Computed values

1. Ca<sub>3</sub>OSi (Pnma), p-type carriers: r2SCAN with spin–orbit coupling (remark: The undoped crystal's own electrons and holes change the coefficient by 10 μV/K or more up to 10¹⁸ per cm³ at 600 K and up to 10¹⁹ at 900 K, and the second set's often at heavier doping and lower temperature too. Those values hang on the gap, and on giving electrons and holes the same relaxation time. r2SCAN usually makes a gap too narrow. HSE06 gives these bands a gap of 0.62 eV) S (600 K, doping 1e+18 cm⁻³) 246 μV K⁻¹, S (600 K, doping 1e+19 cm⁻³) 298 μV K⁻¹, S (600 K, doping 1e+20 cm⁻³) 134 μV K⁻¹, S (600 K, doping 1e+21 cm⁻³) 47 μV K⁻¹
2. In<sub>2</sub>Se<sub>3</sub>TeZn (P1): r2SCAN+rVV10 heat of formation -0.66 eV/atom
3. ordered Bi<sub>2</sub>Te<sub>1.5</sub>Se<sub>1.5</sub> (R3m): r2SCAN+rVV10 heat of formation -0.37 eV/atom
4. AlCuMg<sub>30</sub>O<sub>32</sub> (P4/mmm), temperature: 600 K: r2SCAN meta-GGA lattice thermal conductivity 11 W/(m K), isotopically pure κ<sub>ph</sub> 11 W/(m K), phonon thermal conductivity κ<sub>ph</sub> in grains of size 100 nm 7.3 W/(m K), lattice thermal diffusivity 2.7 mm²/s, volumetric heat capacity at constant volume 4.11 MJ/(m³ K), specific-heat-weighted anharmonic phonon linewidth in percent of frequency 2.4
5. BrHORb<sub>2</sub> (P2<sub>1</sub>/m), conduction-band electrons: HSE06 with spin–orbit coupling peak τ-scaled power factor σS²/τ at 300 K 2.6 ×10¹⁰ W/(m K² s), peak τ-scaled power factor σS²/τ at 600 K 7.3 ×10¹⁰ W/(m K² s), peak τ-scaled power factor σS²/τ at 900 K 13 ×10¹⁰ W/(m K² s)
6. Ag<sub>2</sub>CdGeS<sub>4</sub> (Pmn2<sub>1</sub>): r2SCAN meta-GGA c<sub>V</sub>(298 K) 0.347 J/(g K)
7. Ba2Cu(OH)6 (P21/c): r2SCAN meta-GGA lattice vibrational free energy at 50 K 154 meV/atom, lattice vibrational free energy at 100 K 152 meV/atom, lattice vibrational free energy at 200 K 143 meV/atom, lattice vibrational free energy at 298 K 127 meV/atom, lattice vibrational free energy at 600 K 50 meV/atom, lattice vibrational free energy at 1000 K -99 meV/atom
8. B<sub>6</sub>CLi (Amm2), conduction-band electrons: r2SCAN with spin–orbit coupling peak τ-scaled power factor σS²/τ at 300 K 2.6 ×10¹⁰ W/(m K² s), peak τ-scaled power factor σS²/τ at 600 K 7.2 ×10¹⁰ W/(m K² s), peak τ-scaled power factor σS²/τ at 900 K 13 ×10¹⁰ W/(m K² s)
9. HfSiO4 (I41/amd): r2SCAN meta-GGA wavenumber of the most intense infrared band 878 1/cm, infrared intensity I<sub>IR</sub> of the strongest IR-active phonon 2409 km/mol, infrared intensity sum 5632 km/mol, maximum polar LO phonon wavenumber 1110 1/cm
10. Ca<sub>3</sub>F<sub>3</sub>N (Pm-3m), temperature: 600 K: r2SCAN meta-GGA lattice thermal conductivity 5.9 W/(m K), isotopically pure κ<sub>ph</sub> 5.9 W/(m K), phonon thermal conductivity κ<sub>ph</sub> in grains of size 100 nm 4.2 W/(m K), lattice thermal diffusivity 2.3 mm²/s, volumetric heat capacity at constant volume 2.56 MJ/(m³ K), specific-heat-weighted anharmonic phonon linewidth in percent of frequency 7.8
11. Be<sub>2</sub>Se<sub>3</sub>Zn (Cc), temperature: 300 K: r2SCAN meta-GGA wavenumber below which vibrational modes carry 50% of the heat current 50 1/cm, wavenumber below which vibrational modes carry 90% of the heat current 149 1/cm
12. ZnCO<sub>3</sub> (zinc carbonate) (Pnma): r2SCAN meta-GGA c<sub>V</sub>(298 K) 0.625 J/(g K)
13. K<sub>2</sub>SeO<sub>4</sub> (potassium selenate) (Pnma): r2SCAN meta-GGA (remark: has imaginary modes) ε<sub>∞</sub> 2.41, lattice contribution to the permittivity ε<sub>latt</sub> 5.19, index of refraction 1.55, double refraction 0.016, normal-incidence reflectivity from ε<sub>∞</sub> 0.047, electronic polarizability volume 9.03 Å³ per formula unit; vs experiment: refractive index = 1.5352 (at 589 nm, least principal value)
14. AgAsIn<sub>2</sub>S<sub>2</sub> (I-4m2), conduction-band electrons: HSE06 with spin–orbit coupling S (900 K, doping 1e+18 cm⁻³) -348 μV K⁻¹, S (900 K, doping 1e+19 cm⁻³) -180 μV K⁻¹, S (900 K, doping 1e+20 cm⁻³) -67 μV K⁻¹
15. α-tin selenide (Pnma), temperature: 300 K: r2SCAN+rVV10 median v<sub>g</sub> of heat-carrying phonons along the direction of lowest κ 1.0 km s⁻¹, median phonon scattering time for heat-carrying modes in the direction of poorest heat conduction 12 ps
16. diamond cubic silicon (Fd-3m), temperature: 300 K: r2SCAN meta-GGA cubic anharmonic force as a percentage of the harmonic force at classical thermal displacements 14, Γ<sub>4ph</sub> as a percentage of Γ<sub>total</sub> for heat-carrying phonons 7, percentage of κ<sub>lat</sub> carried by phonon coherences 1